Q: What does r²SCAN + SOC + a Boltzmann size-effect model give for α-W (single-crystalline, specularity parameter p = 0, average over crystal orientations)?
A: The 295 K resistivity of a 5 nm-thick film is 14.9 μΩ·cm, the 295 K resistivity of a 10 nm-thick film is 10.4 μΩ·cm, the 295 K resistivity of a 20 nm-thick film is 7.88 μΩ·cm and the 295 K resistivity of a 50 nm-thick film is 6.31 μΩ·cm.

Task: estimate the ωB97M(2)//PBE0-D3(BJ) result for the gas-phase reaction WO2Cl2 + H2 → WO2HCl + HCl (remark: not checked against measurements).
Answer: enthalpy change of the reaction at 298 K 116.4 kJ/mol